PET-MAD-S 1.6 (machine-learned potential) predicts that BaLaCuS2Te (space group Cmcm) has a highest zone-centre vibration of the computed cell of 269.1 cm⁻¹.
HSE06 hybrid DFT predicts that K2MnF2Cl4 (space group I4/mmm) has a highest zone-centre vibration of the computed cell of 653.1 cm⁻¹ and a largest spin moment on one atom of 2.818 μB.